orthorhombic BaF2 in Pnma, (001) surface, 12.0 Å film; PBE; VBM depth below vacuum 6.84 eV
Mo in Im-3m, W substituting for Mo, 12.5% W; r2SCAN; DOS within ~0.4 eV of E<sub>F</sub> 0.536 states/eV per atom